Computed values

PbCdSiS4 in #62 was studied in DFT-HSE06, where its calculated VBM–CBM gap equals 3.0 eV. Within AMSET without the carriers' screening of phonons (r2SCAN's bands fitted to HSE06's, with spin-orbit coupling), half-Heusler ScNiBi (temperature: 300, bands: hse06, carriers: holes, doping: 19) is found to have an AMSET-calculated hole mobility μh at room temperature of 414 cm2/V·s, a hole drift mobility along the second-best axis at room temperature from AMSET of 414 cm2/V·s, a relative contribution of polar optical phonons to hole scattering in the pure crystal at room temperature of 93 %, a polar optical phonon scattering rate of holes in the pure crystal at room temperature of 9.3 per ps, a hole drift mobility μ computed using AMSET at a carrier density of 10¹⁹ cm⁻³ and 300 K of 231 cm2/V·s and a σ (p = 10¹⁹ cm⁻³, 300 K, AMSET) of 376 S/cm.